Computed values

PBEsol gives P substituting for Al at the Σ5 (310)[001] symmetric tilt grain boundary in L12 Al3Sc (one solute atom per 1.06 nm²) (remark: not checked against measurements) a change in Griffith work of interfacial separation per solute atom (Rice-Wang, negative if embrittling), solute kept at the site where cleavage finds it of 0.14 eV.

LAK on r²SCAN geometries predicts that an O atom (neighbours Ga at 1.85 Å (which has 4 O), Zn at 1.89 Å (3 O), Zn at 1.97 Å (4 O); 2.65 Å from the defect) at interstitial H (charge 0; as H on metal; nearest metals Zn at 1.7 Å, Zn at 1.7 Å, Ga at 3.1 Å, Ga at 3.2 Å and Zn at 3.4 Å) in amorphous-phase InGaZnO4 (remark: a learned potential made the glass; the structure isn't a minimum in HSE06; this form is never the stable one in HSE06) has a ¹⁷O Fermi contact term of -12.8 MHz, a ¹⁷O hyperfine tensor eigenvalue closest to zero of 0.9 MHz, a ¹⁷O hyperfine coupling A_yy (intermediate-magnitude principal value) of 1.1 MHz and a largest-magnitude principal value of the ¹⁷O hyperfine tensor of -40.5 MHz.